[r²SCAN] amorphous In-Ga oxide (In:Ga = 3:1), In atom (bonded to 5 O; to 6 O without the defect; 2.77 Å from the defect) at an O vacancy (charge +2; the missing O was bonded to 3 In and 1 Ga; nearest metals In at 2.2 Å, Ga at 2.3 Å, In at 2.3 Å, In at 2.8 Å and Ga at 3.1 Å) (remark: such values missed their lab check, which had only other elements; a learned potential made the glass): C_Q(¹¹⁵In) = -213 MHz, EFG tensor asymmetry = 0.56
[r2SCAN with semicore states] InGaZnO4 quenched into the amorphous state at 270 K ps⁻¹, In atom (bonded to 6 O at 2.06 to 2.38 Å), defect-free, melt-quenched sample 1 (remark: such values missed their lab check, which had only other elements; a learned potential made the glass): C_Q(¹¹⁵In) = -197 MHz
[LAK on r2SCAN geometries] amorphous mixed oxide of indium, gallium and zinc in the atomic proportions 2:2:1, In atom (bonded to 6 O at 2.11 to 2.24 Å), defect-free, melt-quenched sample 2 (remark: such values missed their lab check, which had only other elements; a learned potential made the glass): C_Q(¹¹⁵In) = 134 MHz
[r²SCAN] amorphous In2O3 (a-In2O3), In atom (bonded to 5 O at 2.06 to 2.22 Å) (the higher in coupling of 2 such), defect-free, melt-quenched sample 3 (remark: such values missed their lab check, which had only other elements; a learned potential made the glass): C_Q(¹¹⁵In) = 328 MHz, EFG tensor asymmetry = 0.43